- amorphous HfO2 surface with an OH density of 6.7 nm⁻², reaction [C4H9S]* + HfCpCl3 → Cl* + [C4H9S]Hf(C5H5)Cl2 (HfCpCl3 = trichloro(cyclopentadienyl)hafnium) at a full inhibitor layer of butanethiol (bound by BuSH + OH* → C4H9S* + H2O; 3.3 per nm²), less one molecule per cell,, cell footprint 1.19 nm²: optB88-vdW//r²SCAN+rVV10 (remark: not checked against measurements; one patch of a glass that a learned potential made) ΔE, separated reactants → separated products 0.73 eV
- amorphous SiO2 surface with an OH density of 4.1 nm⁻², reaction O-[C3H9Si]* + TiI4 → O-TiI3* + [C3H9Si]I at a full inhibitor layer of (dimethylamino)trimethylsilane (bound by SiMe3(NMe2) + H* → SiC3H9* + C2H7N; 2.8 per nm²), less one molecule per cell,, 1.45 nm² surface unit cell, gas-phase pressure of 10 Pa: transition-state theory on ωB97M-V//r²SCAN+rVV10 (remark: not checked against measurements; one patch of a glass that a learned potential made; the slab has a lower form; with estimated vibrations) base-10 logarithm of the unimolecular rate constant from the adsorbed state in s⁻¹ at 400 °C -0.6
- bare copper(111), reaction TiI4 → TiI3* + I* at a full inhibitor layer of butanethiol (bound by BuSH → C4H9S* + ½ H2; 6.1 per nm²), 1.48 nm² surface unit cell, gas-phase pressure of 10 Pa: transition-state theory on rev-vdW-DF2//r²SCAN+rVV10 (remark: not checked against measurements; a surface atom is drawn up, over an unknown barrier; from a constrained structure, not a true saddle; its electronic state is in doubt; with estimated vibrations) base-10 logarithm of the unimolecular rate constant from the adsorbed state in s⁻¹ at 400 °C -9.0
- clean (100) surface of TiN, reaction Co(CO)3(NO) → O* + C3CoNO3* at a full inhibitor layer of aniline (bound by aniline → C6H6N* + ½ H2; 4.5 per nm²), less one molecule per cell,, cell footprint 1.78 nm²: optB88-vdW//r²SCAN+rVV10 (remark: not checked against measurements; the top may be a constrained point on the way into the layer) saddle-point energy relative to the isolated reactants -0.46 eV, E_TS(inhibited) − E_TS(uninhibited), each at its best site 1.19 eV
- bare ruthenium(0001), (1-ethyl-1,4-cyclohexadiene)(ethylbenzene)ruthenium adsorbed on a full inhibitor layer of (dimethylamino)trimethylsilane (bound by SiMe3(NMe2) → SiC5H14N* + ½ H2; 1.9 per nm²), 1.57 nm² surface unit cell, gas-phase pressure of 10 Pa: transition-state theory on rev-vdW-DF2//r²SCAN+rVV10 (remark: not checked against measurements; with estimated vibrations) log10 of the equilibrium fractional coverage by the intact molecule at 250 °C, ignoring reactions -9.7
- bare tungsten(110), bis(tert-butylimido)bis(dimethylamido)molybdenum adsorbed on a full inhibitor layer of butanethiol (bound by BuSH → C4H9S* + ½ H2; 6.1 per nm²), less one molecule per cell,, 1.48 nm² surface unit cell, gas-phase pressure of 10 Pa: transition-state theory on rev-vdW-DF2//r²SCAN+rVV10 (remark: not checked against measurements; the reference layer relaxed to a lower form; with estimated vibrations) log10 of the equilibrium fractional coverage by the intact molecule at 250 °C, ignoring reactions -10.2
- β-Si3N4(0001) with 6.0 OH and 6.0 NH per nm², carrying the product of O-H* + Mo(NMe2)4 → O-Mo(NMe2)3* + HNMe2, reaction Mo(NMe2)3* + H2 → MoH(NMe2)2* + HNMe2, cell footprint 1.50 nm²: HSE06-D3(BJ)//r²SCAN+rVV10 (remark: not checked against measurements; the precursor's own reaction is doubtful; the slab has a lower form) saddle-point energy relative to the isolated reactants 1.14 eV, reaction energy to the adsorbed products, relative to the separated reactants 0.21 eV, ΔE, separated reactants → separated products 0.73 eV, energy required to desorb the gaseous product 0.52 eV
- bare Mo(110), reaction [C6H13S]* + MoO2Cl2 → Cl* + [C6H13S]MoO2Cl* at a full inhibitor layer of hexanethiol (bound by HexSH → C6H13S* + ½ H2; 5.9 per nm²), less one molecule per cell,, 1.54 nm² cell: r²SCAN+rVV10 (remark: the reference layer relaxed to a lower form) transition-state Mo–S distance (reacting atoms) 3.36 Å, reacting Mo-Cl distance at the transition state (shorter of two) 2.48 Å, transition-state Mo-Cl distance of the reacting pairs, longer of the two 3.07 Å